Computed values

low-density non-crystalline InGaZnO4 (mass density 5.53 g/cm³), Ga atom (bonded to 4 O; 3.91 Å from the defect) at an O vacancy (charge +2; the missing O was bonded to 2 In and 1 Ga; nearest metals In at 2.1 Å, In at 2.5 Å, Ga at 2.6 Å, Ga at 3.2 Å and Zn at 3.6 Å) by HSE06 on r2SCAN geometries (remark: such values missed their lab check; a learned potential made the glass; includes a lasting rearrangement of the glass) → ⁷¹Ga quadrupolar coupling constant C_Q -25.3 MHz